First-principles data

formula; space group; theory; result
orthorhombic BeP2O6 (beryllium metaphosphate); C2221, #20; DFT (r2SCAN); "mean Bader charge on beryllium atoms 1.79 e; mean Bader charge on phosphorus atoms 3.92 e; mean Bader charge on oxygen atoms -1.60 e"
orthorhombic thallium cadmium zirconium fluoride TlCdZrF7; Cmcm, #63; DFT (r2SCAN); energy separation ΔE to the next valence band 0.00 eV
trigonal sodium lithium osmium chloride NaLiOsCl6; P-31c, #163; DFT (r2SCAN); mean atomic volume 23.1 Å³/atom
Tutton salt Cs2Mg(SeO4)2·6H2O; -; hybrid DFT (HSE06); calculated Eg 6.18 eV